With DFT (r2SCAN), we obtain for a (001)-oriented surface of monoclinic Mg2Te3O8 (space group C2/c) a surface energy of 0.49 J/m2.
Calculations on a (112)-oriented surface of tetragonal ZrWO4 (space group I41/amd) with DFT (r2SCAN) yield a surface energy of 1.18 J/m2.
With DFT (r2SCAN), we obtain for a (110)-oriented surface of B2 ScAl (space group Pm-3m) a surface energy of 1.31 J/m2.
With r²SCAN+rVV10, we obtain for a (110)-oriented surface of monoclinic Bi2(SeO3)2(SeO4) (space group C2/c) a surface energy of 0.45 J/m2.